crystal & space group & theory & remark & result \\
\hline
tetragonal Ba₃Sc₂Cu₂O₅S₂ & I4/mmm & PBEsol+U & - & hole effective mass (harmonic mean over directions) 1.041 m₀ \\
trigonal Ga₆N₅As & P31m & N12 & - & hole effective mass (harmonic mean over directions) 0.399 m₀ \\
monoclinic ZnSiPSb & Cc & r2SCAN & - & hole effective mass (harmonic mean over directions) 0.198 m₀; maximum phonon frequency at Γ (simulation cell) 457.4 cm^-1 \\
tetragonal HfZrN₂O & I4mm & r2SCAN & doubtful & hole effective mass (harmonic mean over directions) 0.600 m₀ \\
NaKZnS2 & P3m1 & PBEsol & doubtful: the gap is so narrow that the bands may be inverted & hole effective mass (harmonic mean over directions) 2.003 m₀ \\
monoclinic Li₂InAlS₂Se₂ & C2 & r2SCAN & - & hole effective mass (harmonic mean over directions) 0.635 m₀ \\
Ge2BiSbSe6 & R3 & HSE06+D3(BJ) & - & hole effective mass (harmonic mean over directions) 0.259 m₀; GeBiSe₃–GeSbSe₃ mixing energy (R3̄ endmembers as reference) 0.052 meV atom⁻¹ \\
orthorhombic La₂S₂BrI & Pmm2 & rVV10 & doubtful: it relaxed to a cell whose proportions differ from the given one's by over 8% & hole effective mass (harmonic mean over directions) 1.156 m₀ \\
orthorhombic ScIn₂AlN₄ & Cmmm & LDA & doubtful & hole effective mass (harmonic mean over directions) 0.584 m₀ \\
triclinic AlZn₂SbSO₅ & P1 & r²SCAN+D3(BJ) & - & hole effective mass (harmonic mean over directions) 1.161 m₀ \\
tetragonal K₆S₂Se & I4/mmm & LDA (VWN) & doubtful & hole effective mass (harmonic mean over directions) 2.994 m₀ \\
Ga2Al2BN5 & Imm2 & r2SCAN & - & hole effective mass (harmonic mean over directions) 0.664 m₀ \\